DFT results

crystal & case & functional & remark & E$_{B}$(Pt 4f7/2) (E$_{F}$ = 0, calibrated to one experimental line) [eV] & ΔBE(Pt 4f7/2) vs. the substrate peak [eV] \\
\hline
bare (111)-oriented platinum surface & surface Pt atom (bonded to 9 Pt, and to Cl of the adsorbate; level with the adsorbate-free surface's top heavy atom; one of 3 alike) beside the adsorbed product of the step SiCl4 → SiCl3* + Cl*, coverage 0.94 × 10¹⁴ cm⁻² & RPBE ΔSCF on r2SCAN+rVV10 geometries & its lab check passed, but had no case like this; the program warned about the relaxation's electronic state; the product may have lower forms & 70.92 & -0.14 \\